Simulation summary

gas-phase dissociative ionization e⁻ + dmbd → CH3C(CH2)C(CH)CH3 + H⁺ + 2 e⁻, parent molecule: 2,3-dimethyl-1,3-butadiene by B2GP-PLYP-D3(BJ)//ωB97X-D3(BJ) (remark: this method's mean absolute error is over its lab check's limit) → minimum energy thermochemically required for the reaction at 0 K 18.30 eV
gas-phase dissociative electron attachment e⁻ + InH(OtBu) → In(OtBu)⁻ + H by CCSD(T)//ωB97X-D3(BJ) (remark: not checked against measurements) → minimum energy thermochemically required for the reaction at 0 K 0.68 eV
the gas-phase dissociative electron attachment e⁻ + InMe(AsH3) → In(AsH3)⁻ + CH3 by PBE0-D3(BJ)//ωB97X-D3(BJ) (remark: not checked against measurements) → minimum energy thermochemically required for the reaction at 0 K 1.68 eV
gas-phase ion-pair formation e⁻ + PhNO2 → Ph⁺ + NO2⁻ + e⁻, parent molecule: nitrobenzene by r²SCAN-D4//ωB97X-D3(BJ) (remark: not checked against measurements) → minimum energy thermochemically required for the reaction at 0 K 9.17 eV